DFT results

gaseous TeH(nPr) by PBE0-D3(BJ) → Te-H distance (centre to ligand) 1.658 Å, Te-C distance (centre to ligand) 2.157 Å, intrinsic atomic orbital charge on the central Te 0.12 e, Bader charge on the central Te 0.39 e
Sc-doped rutile TiO₂ with 2 Sc replacing Ti and 1 O vacancy per 8 formula units, MoO₂-clamped (101) epitaxial film, most stable arrangement identified, space group P1, ideal rutile axis convention, fixed-strain monodomain values at 0 K by r2SCAN+rVV10 with PBEsol's Born charges and ε∞ (remark: this method missed its lab check; undoped rutile TiO2 comes out much too soft) → mean static permittivity 43.4, static permittivity normal to the film 37.5, static permittivity along a 43.6, static permittivity along b 47.6, static permittivity along c 39.2
V_O–H complex with a single H in low-density a-InGaZnO₄ (density 4.75 g/cm³), mean of the values at the individual sites by r2SCAN + transition-state theory (remark: a learned potential made the glass; not checked against measurements) → log10 of the lowest-barrier hop's rate per second (charge +1, from H on metal to a hydroxyl, at 100 °C) -1.2, log10 of the lowest-barrier hop's rate per second (charge +1, from H on metal to a hydroxyl, at 250 °C) 2.9, log10 of the lowest-barrier hop's rate per second (charge +1, from H on metal to a hydroxyl, at 400 °C) 5.3
P21/c-phase Hf₀.₅Zr₀.₅O₂ with 6.25% of cation sites Y, 6.25% of cation sites Sc and 3.12% of O sites vacant to compensate charge, zero pressure, one Hf₁₄Zr₁₄Y₂Sc₂O₆₂ SQS by HSE06 → mean static permittivity (at fixed strain) 17.6, lowest principal static permittivity (at fixed strain) 15.2, middle principal static permittivity (at fixed strain) 18.1, highest principal static permittivity (at fixed strain) 19.7
Ni_4 cluster on the bare TiN(111) surface with Ti as the outermost layer, without surface reaction by r2SCAN+rVV10 (remark: this method missed its lab check; the slab's magnetism may be an artefact) → energy of the heaped or upright form less the flat-lying form 1.82 eV
aqueous [Zn(NO3)(H2O)5]⁺, octahedral, singlet, ligand bound by 1 O; ligand, in any protonation state: nitrate by B3LYP-D4/C-PCM with no outer waters → highest harmonic wavenumber 3825 cm-1
Ti(OMe)4 adsorbed on hydroxylated monoclinic HfO2(-111), with 2.3 terminal OH and 2.3 bridging OH per nm², non-dissociative adsorption, θ = 0.76 nm⁻² by rev-vdW-DF2//r2SCAN+rVV10 (remark: not checked against measurements; counts from the monomer, though the vapour can be largely dimers; a bond of the surface opens) → adsorption energy (negative if bound) -3.18 eV
gas-phase dissociative electron attachment e⁻ + Zn(nBu) → Zn + nBu⁻ by r2SCAN-D4//ωB97X-D3(BJ) (remark: not checked against measurements) → thermochemical threshold energy at 0 K 0.69 eV